O9 Pb3 Ti1 Zr2 (Cm), holes in the valence band by HSE06 + SOC → highest power factor over relaxation time (with a coefficient of at least 100 microvolt per K, 300 K) 5.3 ×10¹⁰ W/(m K² s)
Cs1 F7 H1 I1 (P-1) by r2SCAN (remark: without LO-TO splitting) → top optical phonon 2628 cm⁻¹
Mg1 O4 Sn1 Zn1 (Imma) by r2SCAN → calculated band gap 2.8 eV
FeZr2S4 (Cm) by r²SCAN and PBEsol+U → electronic permittivity 23.4, ionic permittivity 8.97, refractive index 4.83, birefringence 1.640, reflectance below the gap 0.432, electronic polarisability 29.4 Å³ per formula unit